| formula | space group | system | functional | remark | core-level Al 2p binding-energy shift (relative to the perfect crystal) [eV] |
|---|---|---|---|---|---|
| wurtzite AlN | P63mc | As on Al's site, charge -2, atom: Al with 5 N at 1.93 to 2.08 Å, 4.6 Å from the defect | HSE06 ΔSCF on r2SCAN geometries | such values missed their lab check, which had only other elements | -0.82 |
| α-aluminum(III) oxide | - | O-site vacancy complexed with a Ge substitutional on Al, charge -1, atom: Al with 5 O at 1.86 to 2.01 Å, 1.8 Å from the defect | HSE06 ΔSCF on r2SCAN geometries | such values missed their lab check, which had only other elements | -1.35 |